Within DFT-HSE06, Cu2Sc2S2TeSe (space group Cm, no. 8) (remark: without LO-TO splitting) is found to have a highest zone-center phonon frequency of 318 cm⁻¹.
TlRbGeCl5Br (space group Imm2, no. 44) was studied in PET-MAD-S 1.6 (machine-learned potential), where its formation energy equals -1.35 eV per atom.
MgCa3N (space group Pm-3m, no. 221) (keeping the Sr3MgN lattice) was studied in HSE12+SOC, where its calculated band gap equals 0.00 eV.
Zn4S2SeTe (space group P4mm) was studied in SCAN, where its formation energy equals -0.47 eV per atom.
NiW2Ta3 (space group P4/mmm, no. 123) was studied in r2SCAN+rVV10, where its density of states within about 0.2 eV of the Fermi level equals 0.962 states/eV per atom.
Within DFT-r2SCAN, YInSc2N4 (space group R3m, no. 160) is found to have a density of 5.811 g/cm³, a mean distance to the nearest neighbour of 2.300 Å, a lattice constant a of 3.296 Å, a lattice constant c of 31.86 Å and a mean distance from the Y site to its 6 nearest neighbours of 2.374 Å.
Au2CsCl2I (space group P21/m, no. 11) was studied in MACE-MPA-0 (machine-learned potential), where its lowest optical phonon at the zone centre (negative if imaginary) equals -57.04 cm⁻¹.
Ag2CaSiS3Se (space group P1, no. 1) was studied in DFT-HSE06 (remark: without LO-TO splitting), where its highest zone-center phonon frequency equals 520 cm⁻¹.
Within DFT-PBEsol, Y2AgP2O (space group C2/m) (remark: without LO-TO splitting) is found to have a highest zone-center phonon frequency of 466 cm⁻¹.
PbZnP2 (space group P-4m2, no. 115) was studied in DFT-PBEsol, where its formation energy equals 0.03 eV per atom.
Within r2SCAN+rVV10, In3ZrHf2Mg6 (space group C2/m, no. 12) (P = 6 GPa) is found to have a volume of 19.5 Å³ per atom.
Bi2SrLi4 (space group R-3m, no. 166) was studied in BEEF-vdW, where its formation energy equals -0.65 eV per atom.
AlGa3P2Sb2 (space group Cmm2, no. 35) (uniaxial strain ε = +4.5% along [001]) was studied in BLYP, where its energy relative to the unstrained cell equals 11.38 meV/atom and its uniaxial stress, positive in tension equals 3.041 GPa.
Mo3Nb2Hf (space group Cmmm, no. 65) was studied in DFT-HSE06, where its formation energy equals 0.03 eV per atom.
IrKS2 (space group P63/mmc, no. 194) was studied in PET-OMAD-S (machine-learned potential), where its formation energy equals -0.78 eV per atom.
Within DFT-PBEsol, FeSi2 (space group P4/mmm) is found to have a formation energy of -0.51 eV per atom. Measurements on it find a formation enthalpy of -77.8 kJ/mol (tetragonal).
Within DFT-r2SCAN, NiPtCo4 (space group P6/mmm, no. 191) (P = 12 GPa) is found to have a lattice constant a of 3.974 Å, a lattice constant c of 4.912 Å, a density of 12.10 g/cm³, a mean distance to the nearest neighbour of 2.348 Å, a shortest distance from Co to its first shell of neighbours of 2.294 Å and a longest distance from Co to its first shell of neighbours of 2.627 Å.
Ag4TiY (space group Cmmm, no. 65) was studied in SCAN, where its net magnetic moment equals 0.20 μB per atom.
vanadium aluminum carbide (V2AlC) (space group R-3m, no. 166) was studied in DFT-HSE06 (remark: doubtful: it includes the strain energy of another functional's geometry), where its energy relative to the P63/mmc structure equals 109.6 meV/atom.
Mg2Zn3Se4Te (space group R3m) was studied in r2SCAN+rVV10 (remark: doubtful: it includes the strain energy of another functional's geometry), where its formation energy equals -0.94 eV per atom.
Within DFT-PBEsol, HfTiC2 (space group Pmmn) is found to have an elastic Debye temperature of 648.8 K.
Ta2TiC2 (space group Immm, no. 71) was studied in DFT-r2SCAN, where its formation energy equals -0.77 eV per atom.
Ga2ZnSc3 (space group P4/mmm, no. 123) was studied in DFT-PBEsol, where its volume equals 18.1 Å³ per atom.
Within vdW-DF2, LuLi3As2 (space group P-3m1, no. 164) is found to have a formation energy of -0.96 eV per atom.